Computed values

LAK ΔSCF on r2SCAN geometries run on amorphous InGaZnO4 with a low mass density of 5.24 g cm⁻³, Ga atom (neighbours O at 1.81, 1.84, 1.85 and 1.94 Å; nearest metal Zn at 2.93 Å), defect-free, quenched sample 7 (remark: not checked against measurements; a learned potential made the glass) finished: core-level Ga 2p binding-energy shift (relative to its element's mean in the defect-free film) = 0.07 eV
r2SCAN ΔSCF on HSE06 geometries run on SiO2 on the polar faces of GaN, Ga atom (bonded to 1 H at 1.54 Å and 3 O at 1.81 to 1.87 Å; bonded to the added H; 2.8 Å into the amorphous SiO2 from the interface at the N face (000-1) of GaN) at interstitial H (charge -1; 4.0 Å into the amorphous SiO2 from the interface at the N face (000-1) of GaN) in a stack (remark: atoms' shifts narrowly missed their lab check; one small model of the interface; atoms move off their sites; includes this model's interface dipole) finished: core-level Ga 2p binding-energy shift (relative to the mean line inside the GaN without the defect) = -1.17 eV
r2SCAN ΔSCF run on amorphous In-Ga-Zn oxide (In:Ga:Zn = 2:2:1), Ga atom (neighbours O at 1.80, 1.82, 1.85 and 1.93 Å; nearest metal In at 2.97 Å), defect-free, quenched sample 1 (remark: not checked against measurements; a learned potential made the glass) finished: core-level Ga 2p binding-energy shift (relative to its element's mean in the defect-free film) = -0.01 eV
HSE06 ΔSCF on r2SCAN geometries run on amorphous Ga2O3 (a-Ga2O3), Ga atom (with a share of the trapped electrons; neighbours O at 1.94, 1.96, 2.00 and 2.28 Å; nearest metal Ga at 2.54 Å; 1.53 Å from the defect) at an O vacancy (charge 0; the missing O was bonded to 3 Ga; nearest metals Ga at 1.5 Å, Ga at 1.7 Å, Ga at 2.0 Å, Ga at 2.8 Å and Ga at 3.1 Å) (remark: not checked against measurements; a learned potential made the glass) finished: core-level Ga 2p binding-energy shift (relative to its element's mean in the defect-free film) = -0.43 eV
LAK ΔSCF on r2SCAN geometries run on a-InGaZnO (In:Ga:Zn = 1:2:1), Ga atom (with a share of the trapped electrons; neighbours O at 1.84, 1.86 and 1.91 Å; nearest metal Zn at 2.57 Å; 1.65 Å from the defect) at an O vacancy (charge 0; the missing O was bonded to 2 Ga and 1 Zn; nearest metals Zn at 1.6 Å, Ga at 1.6 Å, Ga at 1.6 Å, Ga at 3.1 Å and Ga at 3.3 Å) (remark: not checked against measurements; a learned potential made the glass) finished: core-level Ga 2p binding-energy shift (relative to its element's mean in the defect-free film) = -0.08 eV
r2SCAN ΔSCF run on a-InGaZnO (In:Ga:Zn = 3:1:1), random atom, defect-free (remark: not checked against measurements; a learned potential made the glass) finished: core-level Ga 2p binding-energy shift (relative to its element's mean in the defect-free film, mean over 8 sites) = -0.01 eV, core-level Ga 2p binding-energy shift (relative to its element's mean in the defect-free film, lowest of 8 sites) = -0.25 eV, core-level Ga 2p binding-energy shift (relative to its element's mean in the defect-free film, highest of 8 sites) = 0.49 eV, scatter (1σ) of the core-level Ga 2p binding-energy shift (over 8 sites) = 0.24 eV, core-level Ga 2p binding-energy shift (relative to its element's mean in the defect-free film, mean over the 4 sites where it's bonded to 4 O) = 0.04 eV, core-level Ga 2p binding-energy shift (relative to its element's mean in the defect-free film, mean over the 4 sites where it's bonded to 5 O) = -0.07 eV
LAK ΔSCF on r2SCAN geometries run on a-InGaZnO (In:Ga:Zn = 1:3:6), Ga atom (neighbours O at 1.84, 1.87 and 1.91 Å; H at 1.57 Å; nearest metal Ga at 2.98 Å; 1.57 Å from the defect) at interstitial H (charge -1; as H on metal; nearest metals Ga at 1.6 Å, In at 2.4 Å, Zn at 2.9 Å, Ga at 2.9 Å and Ga at 3.0 Å) (remark: not checked against measurements; a learned potential made the glass; usually not the lowest form at this charge; without the cell's charged background, about 0.2 eV higher per unit of positive charge) finished: core-level Ga 2p binding-energy shift (relative to its element's mean in the defect-free film) = 0.22 eV
r2SCAN ΔSCF run on zinc-blende gallium phosphide, phosphorus self-interstitial, charge -1, atom: Ga with 4 P at 2.25 to 2.38 Å, 2.2 Å from the defect (remark: such values missed their lab check, which had only other elements) finished: core-level Ga 2p binding-energy shift (relative to the perfect crystal) = -0.65 eV, initial-state part of the Ga 2p shift (relative to the perfect crystal) = -0.53 eV, final-state (screening) part of the Ga 2p shift (relative to the perfect crystal) = -0.12 eV
r2SCAN ΔSCF run on a-InGaZnO (In:Ga:Zn = 4:2:3), Ga atom (neighbours O at 1.79, 1.93, 1.99, 2.00 and 2.02 Å; nearest metal Ga at 2.92 Å), defect-free, quenched sample 4 (remark: not checked against measurements; a learned potential made the glass) finished: core-level Ga 2p binding-energy shift (relative to its element's mean in the defect-free film) = -0.40 eV
r2SCAN ΔSCF on HSE06 geometries run on Al0.25Ga0.75N/GaN(0001) with the Al0.25Ga0.75N coherently strained to the substrate, Ga atom (bonded to 1 H at 1.83 Å and 4 N at 1.99 to 2.04 Å; bonded to the added H; 6.1 Å into the Al0.25Ga0.75N from the interface at the N face (000-1) of GaN) at interstitial H (charge -1; 5.4 Å into the Al0.25Ga0.75N from the interface at the N face (000-1) of GaN) in a stack (remark: atoms' shifts narrowly missed their lab check; one small model of the interface; the alloy is an ordered stand-in) finished: core-level Ga 2p binding-energy shift (relative to the same atom without the defect) = -0.72 eV
PBEsol ΔSCF on HSE06 geometries run on amorphous Al2O3 on (-201) β-Ga2O3, Ga atom (bonded to 6 O at 1.94 to 2.08 Å; 7.0 Å into the β-Ga2O3 from the interface) in a stack (remark: atoms' shifts narrowly missed their lab check; one small model of the interface; the glass has partly ordered) finished: core-level Ga 2p binding-energy shift (relative to the mean line inside the β-Ga2O3) = -0.08 eV, initial-state part of the Ga 2p shift (relative to the mean line inside the β-Ga2O3) = -0.08 eV, final-state (screening) part of the Ga 2p shift (relative to the mean line inside the β-Ga2O3) = 0.00 eV
r2SCAN ΔSCF run on wurtzite gallium nitride in P63mc, nitrogen self-interstitial complexed with an aluminum atom occupying a gallium lattice site, charge -1, atom: Ga with 4 N at 1.80 to 1.96 Å, 1.8 Å from the defect (remark: such values missed their lab check, which had only other elements) finished: core-level Ga 2p binding-energy shift (relative to the perfect crystal) = -0.86 eV, initial-state part of the Ga 2p shift (relative to the perfect crystal) = -0.76 eV, final-state (screening) part of the Ga 2p shift (relative to the perfect crystal) = -0.10 eV
HSE06 ΔSCF on r2SCAN geometries run on a-InGaZnO (In:Ga:Zn = 1:1:4), Ga atom (neighbours O at 1.87, 1.92, 1.94, 1.95 and 2.02 Å; nearest metal Zn at 2.99 Å; 2.47 Å from the defect) at interstitial H (charge +1; as a hydroxyl; nearest metals Ga at 2.5 Å, Zn at 2.5 Å, Zn at 2.6 Å, Zn at 2.7 Å and In at 2.8 Å) (remark: not checked against measurements; a learned potential made the glass; without the cell's charged background, about 0.2 eV higher per unit of positive charge) finished: core-level Ga 2p binding-energy shift (relative to its element's mean in the defect-free film) = 0.23 eV
r2SCAN ΔSCF run on corundum (alumina), oxygen self-interstitial complexed with a gallium atom occupying an aluminum lattice site, charge 0, atom: Ga with 6 O at 1.87 to 2.11 Å, part of the defect (remark: such values missed their lab check, which had only other elements) finished: core-level Ga 2p binding-energy shift (relative to Ga on Al's site at charge 0) = 0.16 eV, initial-state part of the Ga 2p shift (relative to Ga on Al's site at charge 0) = 0.18 eV, final-state (screening) part of the Ga 2p shift (relative to Ga on Al's site at charge 0) = -0.02 eV
LAK ΔSCF on r2SCAN geometries run on a-In-Ga-O (cation ratio In:Ga = 1:5), Ga atom (with a share of the trapped electrons; neighbours O at 1.88, 1.97 and 2.02 Å; H at 1.71 Å; nearest metal In at 2.59 Å; 1.71 Å from the defect) at an O vacancy holding one H (charge -1; as H on metal; the missing O was bonded to 3 Ga; nearest metals Ga at 1.8 Å, Ga at 1.9 Å, Ga at 2.2 Å, Ga at 3.3 Å and Ga at 3.9 Å) (remark: not checked against measurements; a learned potential made the glass; metals trap two of the electrons, and in HSE06 such forms are almost never as stable as charge +1; without the cell's charged background, about 0.2 eV higher per unit of positive charge) finished: core-level Ga 2p binding-energy shift (relative to its element's mean in the defect-free film) = -0.55 eV
HSE06 ΔSCF run on Al2O3/Al0.25Ga0.75N(0001) interface, Ga atom (bonded to 3 N at 1.87 to 1.90 Å; 2.2 Å from the defect's centre; 1.3 Å into the Al0.25Ga0.75N from the interface at the Ga face (0001) of Al0.25Ga0.75N) at an O vacancy (charge +2; 0.8 Å into the amorphous Al2O3 from the interface at the Ga face (0001) of Al0.25Ga0.75N) in a stack (remark: atoms' shifts narrowly missed their lab check; one small model of the interface; the glass has partly ordered) finished: core-level Ga 2p binding-energy shift (relative to the same atom without the defect) = 1.65 eV
LAK ΔSCF on r2SCAN geometries run on a-InGaZnO (In:Ga:Zn = 1:4:1), Ga atom (neighbours O at 1.84, 1.85 and 1.85 Å; H at 1.54 Å; nearest metal Zn at 2.90 Å; 1.54 Å from the defect) at an O vacancy holding one H (charge -1; as H on metal; the missing O was bonded to 1 In and 2 Ga; nearest metals Ga at 1.5 Å, In at 1.6 Å, Ga at 2.3 Å, Ga at 3.3 Å and Zn at 3.6 Å) (remark: not checked against measurements; a learned potential made the glass; metals trap two of the electrons, and in HSE06 such forms are almost never as stable as charge +1; without the cell's charged background, about 0.2 eV higher per unit of positive charge) finished: core-level Ga 2p binding-energy shift (relative to its element's mean in the defect-free film) = -0.38 eV
HSE06 ΔSCF on r2SCAN geometries run on a-InGaZnO (In:Ga:Zn = 2:1:2), Ga atom (neighbours O at 1.81, 1.82, 1.86 and 1.91 Å; nearest metal Ga at 3.20 Å), defect-free, quenched sample 1 (remark: not checked against measurements; a learned potential made the glass) finished: core-level Ga 2p binding-energy shift (relative to its element's mean in the defect-free film) = 0.30 eV
LAK ΔSCF on r2SCAN geometries run on a-In-Ga-O (cation ratio In:Ga = 1:1), Ga atom (neighbours O at 1.81, 1.82, 1.87 and 1.93 Å; nearest metal Ga at 2.91 Å; 3.95 Å from the defect) at an O vacancy (charge +2; the missing O was bonded to 4 In; nearest metals In at 2.1 Å, In at 2.2 Å, In at 2.5 Å, In at 2.7 Å and Ga at 3.7 Å) (remark: not checked against measurements; a learned potential made the glass; without the cell's charged background, about 0.2 eV higher per unit of positive charge) finished: core-level Ga 2p binding-energy shift (relative to its element's mean in the defect-free film) = -0.11 eV
HSE06 ΔSCF on r2SCAN geometries run on a-InGaZnO (In:Ga:Zn = 3:1:2), Ga atom (neighbours O at 1.87, 1.89, 1.91, 1.97 and 2.07 Å; nearest metal Ga at 2.95 Å), defect-free, quenched sample 4 (remark: not checked against measurements; a learned potential made the glass) finished: core-level Ga 2p binding-energy shift (relative to its element's mean in the defect-free film) = -0.30 eV
r2SCAN ΔSCF run on a-InGaZnO (In:Ga:Zn = 1:1:2), metal with a share of the trapped electrons at an O vacancy (charge 0) (remark: not checked against measurements; a learned potential made the glass; some sites include a lasting rearrangement of the glass) finished: core-level Ga 2p binding-energy shift (relative to its element's mean in the defect-free film, mean over 14 sites where that is Ga) = -0.35 eV, core-level Ga 2p binding-energy shift (relative to its element's mean in the defect-free film, lowest of 14 sites where that is Ga) = -0.78 eV, core-level Ga 2p binding-energy shift (relative to its element's mean in the defect-free film, highest of 14 sites where that is Ga) = 0.11 eV, scatter (1σ) of the core-level Ga 2p binding-energy shift (over 14 sites where that is Ga) = 0.25 eV
PBEsol ΔSCF on HSE06 geometries run on Al0.5Ga0.5N/GaN(0001) with the Al0.5Ga0.5N coherently strained to the substrate, Ga atom (bonded to 4 N at 1.94 to 1.96 Å; 6.2 Å into the GaN from the interface at the Ga face (0001) of GaN) in a stack (remark: atoms' shifts narrowly missed their lab check; one small model of the interface; the alloy is an ordered stand-in) finished: core-level Ga 2p binding-energy shift (relative to the mean line inside the GaN) = 0.00 eV, initial-state part of the Ga 2p shift (relative to the mean line inside the GaN) = 0.00 eV, final-state (screening) part of the Ga 2p shift (relative to the mean line inside the GaN) = 0.00 eV